We ran r2SCAN+rVV10 on C₅H₇AgO₂ (P2₁/c) and found that its layer thickness between outermost atomic planes is 8.85 angstrom, its layer-to-layer distance in the crystal is 10.05 angstrom and its shortest interlayer contact distance d_min is 2.26 angstrom.
When IrNi₂Te₆ (P3̄1m) is calculated with r2SCAN+rVV10, the layer thickness between outermost atomic planes is 2.80 angstrom, the lattice strain on going from bulk to free-standing monolayer is -3.5 %, the layer-to-layer distance in the crystal is 5.33 angstrom and the shortest interlayer contact distance d_min is 3.48 angstrom.